Calculated properties

reaction Pt(CH3)2(cod)* → Pt(CH3)(cod)* + CH3* on Pt(111), cod: 1,5-cyclooctadiene / harmonic transition-state theory on rev-vdW-DF2 (remark: this method missed its lab check on barriers; it probably has a faster way to split) / log₁₀ of the forward rate constant k_f (s⁻¹) at 200 °C: 7.6 / log₁₀ of the forward rate constant k_f (s⁻¹) at 300 °C: 8.6 / log₁₀ of the forward rate constant k_f (s⁻¹) at 400 °C: 9.3 / log10 of the reverse reaction rate per site in s⁻¹ at unit coverages and 300 °C: 2.2 / reactive sticking coefficient at 300 °C (log10): 0.0
one S atom on free-standing monolayer 1H-WS2 with two S vacancies, one in each face and as close as they can be / RPBE-D3(0) on r2SCAN+rVV10 geometries (remark: r2SCAN+rVV10 missed the one such barrier measured; bonds of the sheet break open; changing places with one of the sheet's atoms may be far easier; partly strain, at r2SCAN+rVV10's lattice constant) / E_TS for permeation (relative to the free atom): -2.13 eV / ΔE_TS (permeation, pristine-sheet adatom reference): -0.27 eV